We ran rSCAN on MgHfIrGa in F-43m and found that its volume is 16 Å³/atom. When Al₂Ga₂InP₅ in I4̄m2 is calculated with PET-OMat-S (machine-learned potential), the volume is 22 Å³/atom.